DFT results

orthorhombic Y₄SeSTe₄ (Imm2), substitutional bismuth on the tellurium site (site 1 of 2), 1 in 12 by DFT (LDA) (remark: doubtful: it relaxed to a cell whose proportions differ from the given one's by over 8%) => net spin moment of the cell 0.557 μB, largest spin moment on one atom 0.115 μB
Ti7Nb3Si6 (P-62m), Zr substituting for Ti (15-fold site), 1 in 14 by DFT-r2SCAN => density of states within about 0.4 eV of the Fermi level 0.723 states/eV per atom
orthorhombic BO₂N (Pmm2), two-dimensional structure, 1 layer by PBE+D4 (remark: doubtful: it includes the strain energy of another functional's geometry) => energy of formation -0.67 eV per atom
orthorhombic RbCuBr₃ (Pbcn) by DFT (LDA) (remark: not the ground state) => net moment 0.00 μB per atom
GaAlTe2, sheet by DFT-PBE (remark: doubtful) => electron affinity 3.32 eV
tetragonal iron (I4/mmm), under -1% of biaxial strain in the (001) plane by DFT-PBE => lattice constant a 2.395 Å, lattice constant c 3.709 Å
trigonal GaAl₂Sb₃ (P3m1), (112̄0) slab, 8.7 Å film by DFT-HSE06 => ionization potential 5.20 eV
GaTe (R3m), sheet, 1 layer by PBE+D3(BJ) => electron affinity 3.79 eV
In2GaAl2P5 (Cm), Si substituting for P (site 3 of 5), 1 in 15 by PBEsol+D3 (remark: doubtful: it includes the strain energy of another functional's geometry) => substitution energy 1.82 eV
tetragonal CoNiSi₄ (P4/mmm) by DFT-PBEsol => density of states within about 0.4 eV of the Fermi level 0.185 states/eV per atom
hexagonal molybdenum mononitride (P6₃/mmc), (101̄0) slab, 7.4 Å film by BLYP (remark: doubtful: it includes the strain energy of another functional's geometry) => surface energy 1.57 J/m²
monoclinic Sc₃AlIn₂N₆ (C2/m) by DFT (LDA) => shortest distance between two atoms 2.066 Å
trigonal ZrHfS₂Se₂ (P3̄m1), neutral hydrogen interstitial, 24-atom cell by PBE+D3(BJ) => largest shift of a host atom 0.100 Å
monoclinic Sn₂Ge₂Te₃Se (Cm) by MACE-MPA-0 (machine-learned potential) => elastic Debye temperature 157.8 K
hexagonal YGaPb (P6̄2m), (101̄0) slab, 13.3 Å film by DFT-PBEsol => mean distance to the nearest neighbour 2.846 Å, distance between the film's outermost nuclei 11.19 Å, shortest distance between two atoms 2.772 Å
Li4GeS3O (Cmc21), Al substituting for Ge, 1 in 4 by DFT-PBE (remark: doubtful) => net spin moment of the cell 0.166 μB, largest spin moment on one atom 0.019 μB